Simulation summary

GaN (wurtzite), Sc content 16.7% of all cation sites, adjacent basal planes filled in turn by Sc, stress-free, Ga40Sc8N48 cell by DFT (LDA) (remark: not checked against measurements) -> static permittivity perpendicular to c (at fixed strain) 10.52, static permittivity along c (at fixed strain) 11.43
zinc- and titanium-codoped wurtzite Al₀.₆₇Sc₀.₃₃N, with 8.33% and 8.33% of cation sites occupied, respectively, stress-free, one quasi-random Al24Sc16Ti4Zn4N48 cell by hybrid DFT (HSE06) -> static permittivity perpendicular to c (at fixed strain) 10.15, static permittivity along c (at fixed strain) 15.53
wurtzite Al0.75Sc0.25N with La on 4.17% of the cation sites, stress-free, one quasi-random Al34Sc12La2N48 cell by DFT (LDA) -> static permittivity perpendicular to c (at fixed strain) 10.36, static permittivity along c (at fixed strain) 13.61
Y-doped wurtzite ZnO with Y on 8.33% of cation sites and charge-compensating vacancies on 4.17% of cation sites, stress-free, one quasi-random Zn42Y4O48 cell by DFT (r2SCAN) (remark: not checked against measurements) -> static permittivity perpendicular to c (at fixed strain) 10.65, static permittivity along c (at fixed strain) 12.51
wurtzite AlN with Hf on 8.33% of the cation sites and C on 8.33% of the anion sites, stress-free, one quasi-random Al44Hf4C4N44 cell by DFT (r2SCAN) -> static permittivity perpendicular to c (at fixed strain) 8.63, static permittivity along c (at fixed strain) 13.31
beryllium- and silicon-codoped wurtzite GaN, with 12.5% and 12.5% of cation sites occupied, respectively, stress-free, one quasi-random Ga36Be6Si6N48 cell by DFT (r2SCAN) (remark: not checked against measurements) -> static permittivity perpendicular to c (at fixed strain) 9.85, static permittivity along c (at fixed strain) 11.22
zinc- and zirconium-codoped wurtzite GaN, with 16.7% and 16.7% of cation sites occupied, respectively, stress-free, one quasi-random Ga32Zn8Zr8N48 cell by DFT (r2SCAN) (remark: not checked against measurements) -> static permittivity perpendicular to c (at fixed strain) 11.37, static permittivity along c (at fixed strain) 14.95
zinc- and silicon-codoped wurtzite AlN, with 16.7% and 16.7% of cation sites occupied, respectively, (0001) film at +1% biaxial strain, one quasi-random Al32Zn8Si8N48 cell by DFT (r2SCAN) (remark: not checked against measurements) -> static permittivity perpendicular to c (at fixed strain) 8.81, static permittivity along c (at fixed strain) 9.88
lithium- and silicon-codoped wurtzite AlN, with 8.33% and 16.7% of cation sites occupied, respectively, stress-free, one quasi-random Al36Si8Li4N48 cell by DFT (LDA) -> static permittivity perpendicular to c (at fixed strain) 8.47, static permittivity along c (at fixed strain) 9.57
wurtzite GaN doped with 16.7% Y on the cation sites, stress-free, one quasi-random Ga40Y8N48 cell by DFT (r2SCAN) (remark: not checked against measurements) -> static permittivity perpendicular to c (at fixed strain) 10.71, static permittivity along c (at fixed strain) 12.65
wurtzite AlN with Gd on 33.3% of the cation sites, (0001) film at -1% biaxial strain, one quasi-random Al32Gd16N48 cell by DFT (r2SCAN) (remark: not checked against measurements) -> static permittivity perpendicular to c (at fixed strain) 10.82, static permittivity along c (at fixed strain) 13.28
sodium- and indium-codoped wurtzite ZnO, with 4.17% and 4.17% of cation sites occupied, respectively, stress-free, one quasi-random Zn44Na2In2O48 cell by hybrid DFT (HSE06) (remark: not checked against measurements) -> static permittivity perpendicular to c (at fixed strain) 8.15, static permittivity along c (at fixed strain) 9.27
wurtzite ZnO doped with 25% Ca on the cation sites, (0001) film at -3% biaxial strain, one quasi-random Zn36Ca12O48 cell by DFT (r2SCAN) (remark: not checked against measurements) -> static permittivity perpendicular to c (at fixed strain) 8.21, static permittivity along c (at fixed strain) 9.17
wurtzite-type ZnO, (0001) film at 0% biaxial strain by r²SCAN+rVV10 (remark: not checked against measurements) -> static permittivity perpendicular to c (at fixed strain) 8.72, static permittivity along c (at fixed strain) 9.52
wurtzite AlN doped with 8.33% La on the cation sites, (0001) film at +1% biaxial strain, one quasi-random Al44La4N48 cell by r²SCAN+rVV10 (remark: not checked against measurements) -> static permittivity perpendicular to c (at fixed strain) 9.63, static permittivity along c (at fixed strain) 11.54
wurtzite Al0.75Sc0.25N with La on 12.5% of the cation sites, stress-free, one quasi-random Al30Sc12La6N48 cell by hybrid DFT (HSE06) -> static permittivity perpendicular to c (at fixed strain) 11.40, static permittivity along c (at fixed strain) 15.29